Simulation summary

| formula | method | remark | segregation energy, E_seg, with respect to the most stable bulk site in W (negative for attraction) [eV] |
|---|---|---|---|
| B diffusion along the Σ7 (321)[-111] symmetric tilt grain boundary in bcc W | r2SCAN meta-GGA | this method missed its lab check | -3.54 |